## Fr2LiAs (Cmcm)
r2SCAN+rVV10 results
CBM effective mass: 0.16 m_e

## SrGeTeO6 (P312)
DFT (r2SCAN) results
CBM effective mass: 0.49 m_e